Task: estimate the DD-r2SCAN result for Sr on Hf's site in HfO2 (space group Pca21) (net spin 1 μB at charge +1 and 0 μB at charge 0) (remark: the same atoms are lower as another defect; such values missed their lab check).
Answer: vertical emission energy for recombination of a conduction band electron with the defect in charge state +1 4.29 eV and vertical valence-band-to-defect transition energy, initial charge +1 2.58 eV

Task: estimate the HSE06 result for the O_i-O_i complex in β-Si3N4 (net spin 0 μB at charge 0 and 1 μB at charge -1, in a metastable form at charge -1) (remark: a lower electronic state was found; such energies were too low in their lab check).
Answer: vertical emission energy for recombination of a conduction band electron with the defect in charge state 0 2.26 eV, vertical photoionization energy for electron emission from charge state -1 4.99 eV, vertical optical emission energy, defect to valence band, charge -1 before capture 0.78 eV and vertical valence-band-to-defect transition energy, initial charge 0 3.50 eV

Task: estimate the HISS result for Hf on Al's site next to a vacancy of N in wurtzite AlN (space group P63mc) (net spin 1 μB at charge -1 and 0 μB at charge -2) (remark: such values missed their lab check).
Answer: vertical emission energy for recombination of a conduction band electron with the defect in charge state -1 0.51 eV, vertical photoionization energy for electron emission from charge state -2 1.89 eV, vertical optical emission energy, defect to valence band, charge -2 before capture 4.73 eV and vertical valence-band-to-defect transition energy, initial charge -1 6.11 eV